Simulation summary

r²SCAN predicts that Am2Zr7O16 [R-3] has a 6d orbital population per Am atom (occupied states) of 0.9, an occupied Am 6d band center relative to the valence band maximum of -6.21 eV, a 5f orbital population per Am atom (occupied states) of 6.8, an occupied Am 5f band center relative to the valence band maximum of -0.42 eV, a 4d orbital population per Zr atom (occupied states) of 1.7 and an occupied Zr 4d band center relative to the valence band maximum of -7.08 eV.

r²SCAN+rVV10 gives CsTlZnCl4 [P2_1/m] a hole mass 5° off the a-axis of 0.64 m0, a hole mass 5° off the ab-plane normal of 2.9 m0 and a b-axis hole effective mass of 6.9 m0.

r²SCAN+rVV10 gives Ca6CuN [C2/m] a V_zz(Cu) of 2.50 ×10²¹ V/m², an EFG asymmetry (Cu) of 0.33, a magnitude of e²qQ/h at the Cu site of 13.3 MHz, a highest NQR transition frequency for Cu of 6.78 MHz, a V_zz(N) of 0.39 ×10²¹ V/m² and an EFG asymmetry (N) of 0.75.

r²SCAN+rVV10 predicts that K2Tl2PbCl6 [C2/m] has an energy above the convex hull of 49 meV/atom, an energy of cohesion of 3.23 eV atom⁻¹, a mass density of 4.15 g/cm3 and a formation energy with SOC of -1.572 eV atom⁻¹.

r²SCAN gives Mn3NiIr4 [Pmmm] a V_zz(Ni) of 1.39 ×10²¹ V/m², an EFG asymmetry (Ni) of 0.28, a magnitude of e²qQ/h at the Ni site of 5.45 MHz and a highest NQR transition frequency for Ni of 2.76 MHz.

r²SCAN predicts that Zn2In2O5 [P63/mmc] has a shortest Zn–O bond length of 1.96 angstrom and a shortest In–O bond length of 1.98 angstrom.

r²SCAN+rVV10 gives 121Sb Mössbauer spectroscopy of Zr2BiSb [P6_3/mmc] a δ(Sb) relative to InSb of 1.78 mm/s, an eQV_zz(Sb) of -1.51 mm/s, a V_zz(Sb) of 3.44 ×10²¹ V/m² and an EFG asymmetry (Sb) of 0.00.

r²SCAN+rVV10 shifted to the HSE06 gap predicts that C10H20N4O4S [P-1] has a long-wavelength limit of the optical refractive index n_∞ of 1.68, a clamped-ion dielectric permittivity ε(∞) of 2.83, a refractive index at 589 nm of 1.71, a birefringence Δn at long wavelengths of 0.237, an optical birefringence at 589 nm of 0.262 and an Abbe value of 34.

r²SCAN gives YCuSe2 [P2_1/c] a V_zz(Y) of -4.53 ×10²¹ V/m², an EFG asymmetry (Y) of 0.52, a V_zz(Cu) of 1.12 ×10²¹ V/m², an EFG asymmetry (Cu) of 0.41, a magnitude of e²qQ/h at the Cu site of 5.94 MHz and a highest NQR transition frequency for Cu of 3.05 MHz.

r²SCAN + SOC gives VFe4Ir [F-43m] an orbital magnetic moment of vanadium with spins along the a axis of -0.091 μ_B, an orbital magnetic moment of iron with spins along the a axis of 0.091 μ_B and an orbital magnetic moment of iridium with spins along the a axis of 0.126 μ_B.

r²SCAN gives MnIr4 [I4/m] a plasma frequency ω_p of 3.89 eV, a root mean square (RMS) electron velocity on the Fermi surface of 3.18 ×10⁵ m/s, a product of resistivity and mean free path of 11.5 ×10⁻¹⁶ Ω m², a lowest free-carrier plasma energy of 3.75 eV, a maximum plasma frequency of 4.14 eV and a ρ_0λ along the best axis of 9.68 ×10⁻¹⁶ Ω m².

r²SCAN predicts that NiPt [I4/mmm] has a 11 component of the elastic stiffness tensor in Voigt notation of 331 GPa, a 12 component of the elastic stiffness tensor in Voigt notation of 191 GPa, a 13 component of the elastic stiffness tensor in Voigt notation of 194 GPa, a 33 component of the elastic stiffness tensor in Voigt notation of 315 GPa, a 44 component of the elastic stiffness tensor in Voigt notation of 116 GPa and a 66 component of the elastic stiffness tensor in Voigt notation of 122 GPa.